Computed values

compound  space group  method  result
BaMo2O5(SeO3)2  Cmc21  r2SCAN  Se–O nearest-neighbor distance 1.70 Å; Mo–O nearest-neighbor distance 1.71 Å; Ba–O nearest-neighbor distance 2.73 Å
KGdGeS₄  #4  r²SCAN+rVV10  Ge–S nearest-neighbor distance 2.18 Å; Gd–S nearest-neighbor distance 2.81 Å; K–S nearest-neighbor distance 3.17 Å
CaAgF4  I4/mcm  r2SCAN  Ag–F nearest-neighbor distance 2.10 Å; Ca–F nearest-neighbor distance 2.36 Å
SrTiGeO5  P21/c  r2SCAN  Ge–O nearest-neighbor distance 1.76 Å; Ti–O nearest-neighbor distance 1.80 Å; Sr–O nearest-neighbor distance 2.45 Å
NbOI3  C2  r²SCAN+rVV10  Nb–O nearest-neighbor distance 1.80 Å; Nb–I nearest-neighbor distance 2.66 Å
indium vanadium telluride In₂VTe₄  #164  r²SCAN+rVV10  In–Te nearest-neighbor distance 2.73 Å; V–Te nearest-neighbor distance 2.84 Å
AgGaGeSe₄  #82  r²SCAN+rVV10  Ge–Se nearest-neighbor distance 2.38 Å; Ga–Se nearest-neighbor distance 2.41 Å; Ag–Se nearest-neighbor distance 2.63 Å
BaMnN3  Cmcm  r2SCAN  shortest N–N bond length 1.26 Å; Mn–N nearest-neighbor distance 1.78 Å; Ba–N nearest-neighbor distance 2.87 Å
Ba₂HfSe₂S₂  #139  r²SCAN+rVV10  Hf–S nearest-neighbor distance 2.47 Å; Hf–Se nearest-neighbor distance 2.69 Å; Ba–Se nearest-neighbor distance 3.22 Å
scandium hafnium nitride Sc₂HfN₂  #166  r2SCAN  Sc–N nearest-neighbor distance 2.22 Å; Hf–N nearest-neighbor distance 2.26 Å
alpha-hafnium(IV) fluoride  -  r2SCAN  Hf–F nearest-neighbor distance 2.03 Å
Mg2B25  P-4n2  r2SCAN  shortest B–B bond length 1.68 Å; Mg–B nearest-neighbor distance 2.13 Å
CdZnS2  Pna21  r2SCAN  Zn–S nearest-neighbor distance 2.33 Å; Cd–S nearest-neighbor distance 2.54 Å
Bi₄SiTe₇  #164  r²SCAN+rVV10  Si–Te nearest-neighbor distance 2.95 Å; Bi–Te nearest-neighbor distance 3.05 Å
Sr₂La₂MgTi₃O₁₂  #1  r2SCAN  Ti–O nearest-neighbor distance 1.89 Å; Mg–O nearest-neighbor distance 2.04 Å; La–O nearest-neighbor distance 2.41 Å; Sr–O nearest-neighbor distance 2.50 Å
copper nickel fluoride CuNiF₅  #2  r²SCAN+U  Cu–F nearest-neighbor distance 1.76 Å; Ni–F nearest-neighbor distance 1.89 Å
Nb(S₂)(P₂S₆)  #64  r²SCAN+rVV10  P–S nearest-neighbor distance 1.99 Å; shortest S–S bond length 2.02 Å; Nb–S nearest-neighbor distance 2.50 Å
barium hafnium sulfide Ba₄Hf₃S₁₀  #139  r²SCAN+rVV10  Hf–S nearest-neighbor distance 2.48 Å; Ba–S nearest-neighbor distance 3.10 Å
protactinium(IV) chloride  #141  r²SCAN+rVV10  Pa–Cl nearest-neighbor distance 2.68 Å
InGa2As3  Cc  r²SCAN+rVV10  Ga–As nearest-neighbor distance 2.44 Å; In–As nearest-neighbor distance 2.60 Å
scandium carbodiimide  #167  r2SCAN  C–N nearest-neighbor distance 1.22 Å; Sc–N nearest-neighbor distance 2.18 Å
Pt₈Al₂₁ intermetallic  #88  r2SCAN  Pt–Al nearest-neighbor distance 2.54 Å
SrCaMgSbAs  #36  r²SCAN+rVV10  Mg–As nearest-neighbor distance 2.65 Å; Mg–Sb nearest-neighbor distance 2.91 Å; Ca–As nearest-neighbor distance 2.93 Å; Sr–As nearest-neighbor distance 3.15 Å
zinc(II) oxalate  #14  r2SCAN  C–O nearest-neighbor distance 1.25 Å; Zn–O nearest-neighbor distance 1.98 Å